At the r2SCAN molecular dynamics level, the recoil ejection of HfCl from the surface of originally bare monoclinic HfO2(-111) on which O has been replaced by 2 Cl at 1.5 per nm² (single trajectory, E_recoil = 24.13 eV, HfCl with its bridging ligands kicked collectively along the outward normal, 6 Hf–O + 1 Hf–Cl + 1 Cl–Hf bonds to the surface, Hf depth 2.49 Å below the top atom, cell area 1.31 nm², 0 K, leaving fragment = kicked atoms + ligands still attached − any lost) shows a force pulling the departing fragment back (at 12.79 fs) of 5.57 eV/Å, a force pulling the departing fragment back (at 23.01 fs) of 5.44 eV/Å, a force pulling the departing fragment back (at 35.84 fs) of 5.27 eV/Å, a force pulling the departing fragment back (at 49.49 fs) of 4.52 eV/Å, a force pulling the departing fragment back (at 64.42 fs) of 3.54 eV/Å and a force pulling the departing fragment back (at 79.08 fs) of 4.11 eV/Å.